Q: What does ωB97X-D3(BJ) give for gaseous BMe2(hfac)⁻ (doublet, anion of: (hexafluoroacetylacetonato)dimethylborane)?
A: The Hirshfeld spin population on the hexafluoroacetylacetonato ligand is 0.97.